Simulation summary

ScAl<sub>3</sub>O<sub>6</sub> in R3, neutral vacancy on the Al sublattice (site 1 of 3), 40-atom cell by DFT (PBEsol) -> M<sub>tot</sub> per cell 3 Bohr magnetons, maximum spin magnetic moment on a single atom 0.237 Bohr magnetons
Ni<sub>4</sub>TiSiO<sub>8</sub> in F-43m, Ga-on-Ni substitution, 1 in 8 by DFT (PBEsol) -> cell length a 8.170 angstrom, average distance from the impurity site to the 6 nearest atoms 1.997 angstrom, relative change in mean atomic volume 0.824 %
rock-salt SnTe in Fm-3m, (001) surface, 9.6 Å film by DFT-LDA -> conduction band minimum below the vacuum level 4.1 eV [observed: SnTe (Fm-3m): electron affinity = 4.2 eV (8e+20 carriers per cm³, from Al-Al2O3-SnTe junction, tunnelling)]
HfTiO<sub>4</sub> in Pc, (010) facet, 15.0 Å film by DFT (PBE) -> ionization potential 7.2 eV
Sr2MgReO6 in Fm-3m, S substituting for O, 1 in 24 by r2SCAN meta-GGA (remark: doubtful: it includes the strain energy of another functional's geometry) -> ΔE<sub>sub</sub> 4.0 eV
Cd<sub>2</sub>Hg<sub>3</sub>Se<sub>2</sub>Te<sub>3</sub> in Imm2 by MACE-MPA-0 (machine-learned potential) -> cell volume per atom 34 Å^3/atom
B1 ZrN by DFT (PBE) -> ΔE<sub>f</sub> -1.8 eV/atom [observed: formation enthalpy = -87 kcal/mol (298 K)]
AlIn<sub>3</sub>O<sub>6</sub> in R3 by MACE-MPA-0 (machine-learned potential) -> B<sub>0</sub> 165 GPa